{"formula": "orthorhombic CsLuTi2O6", "sg": "Amm2", "case": "at 1.5 GPa", "xc": "DFT-r2SCAN", "harmonic mean of the directional hole effective masses [m0]": 1.524}
{"formula": "GaAlO3", "sg": "R3", "xc": "DFT-PBEsol", "remark": "doubtful", "harmonic mean of the directional hole effective masses [m0]": 1.724}